m-HfO2, sulfur-for-oxygen substitution next to a nitrogen-for-oxygen substitution, charge -1, on the O site with 3 Hf at 2.04 to 2.14 Å and the O site with 4 Hf at 2.14 to 2.25 Å, atom: Hf with 5 O at 2.10 to 2.22 Å, 1 N at 2.12 Å and 1 S at 2.38 Å, 2.1 Å from the defect; r2SCAN; ground-state q_Bader(Hf) 2.50 e; Bader charge difference Δq of Hf (defective minus pristine crystal) -0.15 e